DFT results

compound	space group	system	theory	computed minimum vertical band gap [eV]
Bi12HfO20	I23	biaxially strained by +3.6% in the (001) plane	PBEsol	2.549
Li2PbSnS2Se2	P2	+0.75% biaxial strain in the (001) plane	LDA	1.880
Sn2SeTe	Pmn21	-	vdW-DF-cx	0.661
AlGaS2	Cm	cell parameters taken from AlGaSe2	r2SCAN0	3.348